Computed values

formula	space group	theory	bulk resistivity at room temperature [uOhm cm]
cubic ThRu3C	No. 221	r²SCAN	11.5